Q: What does r2SCAN+rVV10 give for the (10-11) surface of MgGe2Te2 (space group P-3m1)?
A: The surface energy per unit area is 0.54 J m⁻².

Q: What does r2SCAN+rVV10 give for Sr₄AcAsSe₄ (space group I4/m, tetragonal)?
A: The magnetization M is 0.00 Bohr magnetons per atom.

Q: What does r2SCAN+U give for Al₃VO₆ (space group P-1, triclinic)?
A: The calculated density is 4.24 g/cm³.

Task: estimate the r2SCAN meta-GGA result for Ni₃In₂Se (space group R-3m, rhombohedral).
Answer: bulk modulus B 45 GPa

Q: What does PBE0 give for LaSbO₃ (space group Pnma, orthorhombic)?
A: The computed minimum direct band gap is 4.50 eV, the computed Eg^SOC is 4.08 eV, the calculated density is 6.08 g/cm³ and the formation energy with respect to competing phases is 123 meV per atom.

Task: estimate the r2SCAN meta-GGA result for Ag₁₂RuO₄(PO₄)₃ (space group F222, orthorhombic).
Answer: ΔHf -1.00 eV atom⁻¹

Task: estimate the r2SCAN meta-GGA result for Sc₄NiAu₃Pb₄ (space group I-42m, tetragonal).
Answer: calculated density 10.07 g/cm³, formation energy with respect to competing phases -20 meV per atom, cohesive energy 4.15 eV atom⁻¹ and DOS at EF 0.27 per eV per atom

Q: What does r2SCAN meta-GGA give for the (001) surface of Ru₂PtZn₆ (space group I4/mmm, tetragonal)?
A: The work function Φ is 3.96 eV.

Task: estimate the HSE06 hybrid DFT result for actinium oxide (space group P4₂/nmc, tetragonal).
Answer: computed Eg 3.66 eV

Q: What does r2SCAN meta-GGA give for Tm6CuSb2 (space group P-62m)?
A: The calculated density is 9.47 g/cm³, the formation energy with respect to competing phases is 13 meV per atom and the DOS at EF is 0.85 per eV per atom.

Q: What does r2SCAN+rVV10 give for Al₃IrS₆ (space group Cc, monoclinic)?
A: The calculated density is 4.29 g/cm³, the formation energy with respect to competing phases is 87 meV per atom and the cohesive energy is 4.72 eV atom⁻¹.

Task: estimate the r2SCAN meta-GGA result for the (001) surface of CsBa₂Sr₂Ca₂H₅S₄ (space group I4/mmm, tetragonal).
Answer: surface energy per unit area 0.33 J m⁻²